According to PBE force theorem, Cr2S3 (space group C2/m) (transition: Néel) has a Curie-Weiss temperature by the force theorem of -103 K, a magnon bandwidth by the force theorem of 71 meV and a magnon speed by the force theorem of 10.9 km/s. As measured, Cr2S3 (trigonal, R-3) has a Curie-Weiss temperature of -585 K (Curie-Weiss fit above 300 K).